Calculated properties

formula & space group & case & theory & remark & result \\
\hline
Sr$_{2}$GeN$_{2}$(110) & Cmce, #64 & 4.8 Å thick film & rev-vdW-DF2 & doubtful: it includes the strain energy of another functional's geometry & surface energy 0.8 J/m² \\
LiLuTe$_{2}$(11$\bar{2}$0) & P$\bar{3}$m1, #164 & 6.3 Å thick film & PET-MAD-S 1.6 (machine-learned potential) & - & surface energy 0.7 J/m² \\
Co$_{3}$Si & P6$_{3}$/mmc, #194 & silicon-site ruthenium (Ru$_{\mathrm{Si}}$), substituted fraction x = 1/6 & DFT-PBEsol & - & ΔE$_{sub}$ 1.9 eV \\
RuCoNi$_{2}$(11$\bar{2}$0) & P$\bar{6}$m2, #187 & 7.6 Å thick film & HISS & doubtful: the run may have ended in a false, metastable or unconverged electronic or spin state & net magnetization 1.3 μB per atom \\
ScTeSe$_{4}$ & C2/m, #12 & sheet, 1-layer slab & r2SCAN+rVV10 & - & density of electronic states g(E) within roughly 0.2 eV on either side of the Fermi level 0.511 states/eV per atom \\
Pt$_{2}$Si$_{3}$(10$\bar{1}$0) & P6$_{3}$/mmc, #194 & 10.1 Å thick film & DFT-PBEsol & - & surface energy 2.0 J/m² \\
Sc$_{3}$CoIn$_{2}$ & P4/mmm, #123 & - & PBEsol+DMFT & - & largest paramagnetic-state d-shell local moment at long times 0.602 μB; max. instantaneous d moment 1.512 μB \\
Pd$_{6}$SiSb$_{2}$ & P31m, #157 & antimony-site arsenic (As$_{\mathrm{Sb}}$), substituted fraction x = 1/12 & r2SCAN+rVV10 & - & ΔE$_{sub}$ 0.1 eV \\
Sc$_{4}$TiIn$_{5}$(101) & P4/mmm, #123 & 9.3 Å thick film & r2SCAN+rVV10 & doubtful & density of electronic states g(E) within roughly 0.2 eV on either side of the Fermi level 0.616 states/eV per atom; spin polarization ratio near the Fermi energy 2.03 %; highest spin moment of any atom 0.753 μB \\
NaAlPb$_{2}$O$_{6}$ & R3, #146 & - & DD-r2SCANH & - & calculated maximum gap around the Fermi energy 2.005 eV; calculated HOMO-LUMO gap 2.005 eV \\
Ti3Pt & Pm-3n & - & PBEsol+DMFT & - & largest paramagnetic-state d-shell local moment at long times 0.201 μB; max. instantaneous d moment 1.641 μB \\
KCuS & P6$_{3}$/mmc, #194 & potassium-site barium (Ba$_{\mathrm{K}}$), substituted fraction x = 1/8 & r2SCAN+D3(BJ) & doubtful: the moment doesn't fit the electron count, so bands are partly filled on this k-mesh & total spin moment per cell 0.557 μB; highest spin moment of any atom 0.096 μB \\